Calculated properties

formula  symmetry  system  functional  remark  smallest-magnitude ¹¹⁹Sn A-tensor principal component [MHz]  A(¹¹⁹Sn) principal value (middle in magnitude) [MHz]  largest-magnitude principal value of the ¹¹⁹Sn hyperfine tensor [MHz]
rutile SnO2  P42/mnm  Mo on Sn's site, charge 0, spin 1, about C2h symmetry, nucleus: Sn with 6 O at 2.05 to 2.07 Å, 3.72 Å from the atom with the most spin, mean of 2 alike  HSE06  the isotropic part lacks core polarization  -69.5  -69.9  -75.0